Computed values

| Compound | Symmetry | System | measured | Theory | Remark | Result |
|---|---|---|---|---|---|---|
| α-zirconium | P63/mmc | - | - | GGA-PBE | - | (ρλ)_ab 16.06 10⁻¹⁶ Ω m²; out-of-plane (c-axis) ρλ product 10.83 10⁻¹⁶ Ω m² |
| Ag3Sb | P-6m2 | biaxially strained by -2% in the (0001) plane | - | GGA-PBEsol | - | strain energy E_s 7.697 meV atom⁻¹; mean in-plane stress σ_∥ (positive = tensile) -3.275 GPa |
| GaAl2As3 | I-4m2 | - | - | GFN1-xTB (tight binding) | - | compression modulus 63 GPa |
| rock-salt PbSe | Fm-3m | - | zone-centre TO phonon 44 cm⁻¹ (300 K) | GGA-PBE | without LO-TO splitting | highest Γ-point phonon frequency 32 cm⁻¹ |
| GeBi2Se2Te2 | Imm2 | - | - | MACE-MPA-0 (machine-learned potential) | without LO-TO splitting | highest Γ-point phonon frequency 177 cm⁻¹ |
| MoTiTe4 | P-6m2 | - | - | rev-vdW-DF2 | - | cell volume per atom 26.1 Å³ per atom |
| ordered GaTe0.5Se0.25S0.25 | Pm | - | - | PBE0 | - | computed lowest direct bandgap 2.451 eV |
| Sc3AlN4 | Cmmm | -1% uniaxial strain along [001] | - | GGA-PBEsol | - | min. optical phonon freq. at Γ (imag. as negative) 175.8 cm⁻¹ |
| VTi2Hf2N5 | I4/mmm | - | - | GGA-PBEsol | - | a 3.064 angstrom; unit-cell edge length c 21.55 angstrom; ρ 9.421 g/cm3; mean NN distance 2.073 angstrom; minimum first-shell coordination distance d_min of Ti 1.985 angstrom; largest Ti–ligand distance in the first coordination shell 2.266 angstrom |
| GaSc3O6 | R3 | under an applied pressure of 8 GPa | - | LDA | - | CBM effective mass 1.86 mₑ |
| Mo2WNbSe8 | P-6m2 | - | - | RPBE | - | computed band-gap energy 0.00 eV |
| alpha-Ta5Si3 | I4/mcm | +0.8% biaxial strain in the (001) plane | - | GGA-PBEsol | - | (001) out-of-plane strain -0.603 % |
| ordered Ba0.5Sr0.5ZrO3 | Amm2 | [010]–[001] shear strain: +1.5% | - | GGA-PBE | doubtful | hole eff. mass (directional harmonic avg.) 1.445 mₑ |
| SiSn | F-43m | - | - | GGA-PBEsol | without LO-TO splitting | highest Γ-point phonon frequency 343 cm⁻¹ |
| ordered Zn0.5Cd0.5Ga0.5Al1.5O4 | R3m | biaxially strained by -0.75% in the (0001) plane | - | r²SCAN | - | CBM effective mass 0.33 mₑ |
| Ir3AgPt | R3m | - | - | GGA-PBE | - | cell volume per atom 15.2 Å³ per atom |